Computed values

Crystal; Symmetry; Case; Theory; Remark; Result; experimental value
orthorhombic Al₅AsSb₄; Imm2, orthorhombic; -; DFT (PBEsol); without LO-TO splitting; highest-frequency Γ mode without LO–TO splitting 337 cm⁻¹; -
orthorhombic cesium potassium bromide CsK₂Br₃; Immm, orthorhombic; -; DFT (PBEsol); without LO-TO splitting; highest-frequency Γ mode without LO–TO splitting 118 cm⁻¹; -
tetragonal Fe-Ni-Cu compound FeNiCu₂; P4mm, tetragonal; -; DFT (r2SCAN); -; frequency of the lowest Γ-point optical mode (negative values denote imaginary frequencies) 136.8 cm⁻¹; -
cubic Zr-Ti-Zn compound ZrTiZn₄; F4̄3m, cubic; -; MACE-MPA-0 (machine-learned potential); -; enthalpy of formation -0.24 eV atom⁻¹; -
rhombohedral BaMgC₂O₆; R3̄, rhombohedral; -; DFT (r2SCAN); -; "frequency of the lowest Γ-point optical mode (negative values denote imaginary frequencies) 55.03 cm⁻¹; average electronic part of the relative permittivity 2.692; mean long-wavelength refractive index 1.641; ne − no -0.173"; BaMgC2O6 (norsethite): refractive index 1.694 (at 589 nm, in the basal plane)
trigonal calcium nitride Ca₃N₂; P3̄m1, trigonal; -2.4% biaxial strain in the (10-10) plane; GW (G0W0 from r2SCAN); -; calculated band gap Eg 2.72 eV; unstrained Ca3N2 (α, anti-bixbyite, Ia-3): band gap 1.55 eV
tetragonal Zr-Ga-In compound ZrGa₂In; P4/mmm, tetragonal; -; hybrid DFT (HSE06); -; cell volume per atom 18.9 Å^3/atom; -
BaMgSn2Te4; P2/m; -; hybrid DFT (HSE06); -; "calculated lowest direct band-gap energy E_dir 0.544 eV; hole effective mass (harmonic mean over directions) 0.240 mₑ"; -
tetragonal hafnium nickel antimonide HfNi₆Sb; P4/mmm, tetragonal; -; DFT (r2SCAN); -; enthalpy of formation -0.29 eV atom⁻¹; -
monoclinic magnesium beryllium cadmium telluride Mg₃Be₂CdTe₆; Cm, monoclinic; -; DFT (PBEsol); -; total (electronic + ionic) dielectric constant 9.1; -
Mg2ZnAs2; P3m1; -; DFT (r2SCAN); -; "frequency of the lowest Γ-point optical mode (negative values denote imaginary frequencies) 92.98 cm⁻¹; κl,avg (300 K) 1.849 W/(m·K); lattice contribution to the thermal conductivity normal to the c axis at 300 K 2.151 W/(m·K); directionally averaged lattice thermal conductivity at 300 K without isotope scattering 1.866 W/(m·K)"; -
thortveitite-type In₂Si₂O₇; -; -1.6% uniaxial strain along [010]; rev-vdW-DF2; -; calculated lowest direct band-gap energy E_dir 3.001 eV; -